Calculated properties

1. oxygen vacancy near the interface of a HfO$_{2}$/SiO$_{2}$ bilayer on (001)-oriented Si$_{0.75}$Ge$_{0.25}$ strained to the lattice parameter of Si, at a depth of 0.1 Å in a-SiO$_{2}$ from interface 1, its boundary with the upper Si$_{0.75}$Ge$_{0.25}$(001) surface: r2SCAN (remark: one site in one model; shallow levels aren't counted) stable charge across the gap of Si0.75Ge0.25 0.00 e
2. the reaction Mo(CH2CHCH2)(CO)2* → Mo(CO)2* + CH2CHCH2* on Mo(321): harmonic transition-state theory on RPBE//rev-vdW-DF2 (remark: the barrier may be far too high, as the path may not begin at the reactant's lowest pose; DFT didn't follow the whole path) log10 of the forward rate constant in s⁻¹ (200 °C) 2.6, log10 of the forward rate constant in s⁻¹ (300 °C) 4.4, log10 of the forward rate constant in s⁻¹ (400 °C) 5.7, log10 of the backward rate constant in s⁻¹ (300 °C, per site at unit coverages) 1.8
3. second TS of hydrolytic Si–N bond scission by H2O in aqueous Si(OH)$_{3}$-N(CH$_{3}$)$_{2}$ (a molecular model of SiCN), 3 further explicit waters, in pure water, associative path; at this point: Si-N breaks and H transfer: ωB97M-V/SMD//B3LYP-D4 Si-N Wiberg bond order (bond to the leaving group) 0.15, intrinsic atomic orbital charge on the central Si 1.90 e, intrinsic atomic orbital charge on the leaving N -0.50 e
4. amorphous InGaZnO$_{4}$ quenched at 270 K/ps, H atom (of a hydroxyl; nearest O at 0.975 and 2.48 Å; its O has Ga at 1.93 Å (which has 4 O), In at 2.35 Å (6 O)) at interstitial H (charge +1; as a hydroxyl; nearest metals Ga at 2.4 Å, In at 2.6 Å, In at 2.8 Å, Zn at 2.9 Å and Ga at 3.1 Å): HSE06 on r2SCAN geometries (remark: such values missed their lab check, which had only other elements; a learned potential made the glass) quadrupole coupling C_Q of ²H 0.275 MHz, field-gradient asymmetry η 0.02
5. OH-terminated amorphous Al$_{2}$O$_{3}$ (7.2 OH nm⁻²), TiCl4 adsorbed, 1.11 nm² slab cell, gas phase at 10 Pa: transition-state theory on optB88-vdW//r2SCAN+rVV10 (remark: not checked against measurements; one patch of a glass that a learned potential made; the slab has a lower form) log10 of the equilibrium fractional coverage by the intact molecule, ignoring reactions (250 °C) -0.3
6. amorphous In-Ga-Zn-O (In:Ga:Zn = 3:1:2), O atom (bonded to 2 In and 2 Zn; 3.44 Å from the defect) at interstitial H (charge -1; as a hydroxyl; nearest metals Zn at 2.3 Å, Ga at 2.4 Å, Zn at 2.7 Å, In at 2.8 Å and Ga at 2.8 Å): LAK on r2SCAN geometries (remark: such values missed their lab check; a learned potential made the glass; it may ionize in a larger cell; metals trap two of the electrons, and in HSE06 such forms are almost never as stable as charge +1; includes a lasting rearrangement of the glass) quadrupole coupling C_Q of ¹⁷O -2.08 MHz
7. HfSiSe in P4/nmm, r2SCAN structure: PBEsol + Boltzmann transport with a constant relaxation time (remark: the same calculation in r2SCAN missed its lab check on Hall coefficients for a constant mean free path; so anisotropic that a polycrystal's value can lie far from the mean) ordinary weak-field Hall coefficient at 295 K (negative if electron-like) (field along a) -15.5 ×10⁻¹⁰ m³/C, ordinary weak-field Hall coefficient at 295 K (negative if electron-like) (field along c) 3.35 ×10⁻¹⁰ m³/C, ordinary weak-field Hall coefficient at 295 K (negative if electron-like) (averaged over directions) -9.22 ×10⁻¹⁰ m³/C
8. adsorbate-free W(110) against non-crystalline Si$_{3}$N$_{4}$ with 4.3 NH$_{2}$ and 4.3 NH per square nanometre, initial uptake of HfCl4 after the inhibitor 1-hexyne (100 Pa; a layer with a one-molecule gap in each cell wherever it stays), precursor supplied at 10 Pa: transition-state theory on rev-vdW-DF2//r2SCAN+rVV10 (no better than guessing on published processes) (remark: this method missed its lab check on sticking probabilities; first steps on ideal surfaces, not a film's selectivity; one patch of a glass that a learned potential made; the limits are for a further step that takes 1 s or no time; the slab has a lower form; this approach missed its lab check on selectivity; uptake on Si3N4 may be too high; uptake on W(110) is rough) lower limit of log10 of the uptake rate on W(110) over that on Si3N4 (250 °C) -17.9, lower limit of log10 of the uptake rate on W(110) over that on Si3N4 (350 °C) -17.8, upper limit of log10 of the uptake rate on W(110) over that on Si3N4 (250 °C) -16.1, upper limit of log10 of the uptake rate on W(110) over that on Si3N4 (350 °C) -14.2